orthorhombic Zr2Ti3VO2 (space group Imm2), uniaxial [010] strain of -3.6%, laterally clamped by PBEsol (remark: without LO-TO splitting) → ω_max(Γ) 577 cm⁻¹
Cd6S5Se (space group C2/m) by PBEsol (remark: without LO-TO splitting) → ω_max(Γ) 261 cm⁻¹
CuIn3Sb2Te2 (space group P-4m2) by r2SCAN (remark: without LO-TO splitting) → ω_max(Γ) 184 cm⁻¹
BaPbSO6 (space group P312), on the lattice of RaPbSO6 by r2SCAN (remark: without LO-TO splitting) → ω_max(Γ) 688 cm⁻¹
ZnCuP (space group P-62m) by PET-OMAD-S (machine-learned potential) (remark: without LO-TO splitting) → ω_max(Γ) 349 cm⁻¹
tetragonal LuInN2 (space group I4_1/amd) by r2SCAN (remark: without LO-TO splitting) → ω_max(Γ) 512 cm⁻¹
rhombohedral MgHg6Se5Te2 (space group R3m), -2.4% biaxial strain parallel to (0001), zero out-of-plane strain by r2SCAN (remark: without LO-TO splitting) → ω_max(Γ) 326 cm⁻¹
In3Al3P5As (space group Cm) by PET-OMat-S (machine-learned potential) (remark: without LO-TO splitting) → ω_max(Γ) 421 cm⁻¹
Cu4TiTe4 (space group I-42m), at 4 GPa by r2SCAN (remark: without LO-TO splitting) → ω_max(Γ) 297 cm⁻¹
orthorhombic MgIr3 (space group Imm2) by HSEsol (remark: without LO-TO splitting) → ω_max(Γ) 353 cm⁻¹
tetragonal La2AgAl7 (space group P4mm) by PBEsol (remark: without LO-TO splitting) → ω_max(Γ) 396 cm⁻¹
tetragonal MgAlIn2 (space group I-4m2), biaxially strained by -1.5% in the (001) plane by HSE06 (remark: without LO-TO splitting) → ω_max(Γ) 198 cm⁻¹
BaZnCu2P2 (space group P-3m1) by r2SCAN (remark: without LO-TO splitting) → ω_max(Γ) 285 cm⁻¹
V2Ni2GeSi (space group P4mm) by MACE-MPA-0 (machine-learned potential) (remark: without LO-TO splitting) → ω_max(Γ) 389 cm⁻¹
hexagonal LaTi3 (space group P-6m2) by HSE06 (remark: without LO-TO splitting) → ω_max(Γ) 256 cm⁻¹
cubic FrAsN2 (space group Fd-3m) by PET-MAD-S 1.6 (machine-learned potential) (remark: without LO-TO splitting) → ω_max(Γ) 992 cm⁻¹
trigonal Cd2Zn4S3Se3 (space group P3m1) by r2SCAN (remark: without LO-TO splitting) → ω_max(Γ) 324 cm⁻¹
tetragonal Sc6CoNi3Zn2 (space group I4mm), biaxially strained by +1.6% in the (001) plane by PBEsol (remark: without LO-TO splitting) → ω_max(Γ) 277 cm⁻¹
cubic Mg3TlN (space group Pm-3m) by PBEsol (remark: without LO-TO splitting) → ω_max(Γ) 430 cm⁻¹
monoclinic Pb2Zn3CdO6 (space group C2) by PBEsol (remark: without LO-TO splitting) → ω_max(Γ) 576 cm⁻¹
In3AlP4 (space group Pm) by PBEsol (remark: without LO-TO splitting) → ω_max(Γ) 411 cm⁻¹
monoclinic Nb5VMo2 (space group C2), uniaxial [100] strain of -4.5% by PBEsol (remark: without LO-TO splitting) → ω_max(Γ) 261 cm⁻¹
Pt3Si (space group Pm-3m) by HSE06 (remark: without LO-TO splitting) → ω_max(Γ) 201 cm⁻¹
rhombohedral Li7TaO6 (space group R3), uniaxial [0001] strain of +1.2% by PBEsol (remark: without LO-TO splitting) → ω_max(Γ) 737 cm⁻¹
Bi2Si2O7 (space group C2/m), at 12 GPa by PBEsol (remark: without LO-TO splitting) → ω_max(Γ) 985 cm⁻¹
monoclinic In2S2Se (space group Cc) by r2SCAN (remark: without LO-TO splitting) → ω_max(Γ) 353 cm⁻¹
PdSn (space group P63/mmc), on the lattice of AuSn by SG4 (remark: without LO-TO splitting) → ω_max(Γ) 192 cm⁻¹
tetragonal MgRh2NiC (space group P4/mmm), biaxially strained by -2.4% in the (110) plane by HSE06 (remark: without LO-TO splitting) → ω_max(Γ) 590 cm⁻¹
half-Heusler HfPtGe by PET-OMat-S (machine-learned potential) (remark: without LO-TO splitting) → ω_max(Γ) 172 cm⁻¹
tetragonal La6InAgZn4 (space group I4/mmm), uniaxial [001] strain of +2.4%, laterally clamped by r2SCAN (remark: without LO-TO splitting) → ω_max(Γ) 124 cm⁻¹
CuAl2AsS2 (space group I-4m2) by HSE06 (remark: without LO-TO splitting) → ω_max(Γ) 461 cm⁻¹
tetragonal Fe2Ni3Au (space group P4/mmm), at the lattice parameters of Fe2Ni3Cu by PBEsol (remark: without LO-TO splitting) → ω_max(Γ) 344 cm⁻¹